Simulation summary

SrS, (001) thin film, t ≈ 15 Å, outermost Sr atoms replaced with Cd / BLYP / IP 5.79 eV